First-principles data

We ran PBE on Co2IrRh (R-3m) and found that its density of states within about 0.2 eV of the Fermi level is 1.387 states/eV per atom, its mean Fermi velocity is 3.587 10⁵ m/s, its spin polarisation near the Fermi level is -17.30 % and its largest spin moment on one atom is 1.734 μB.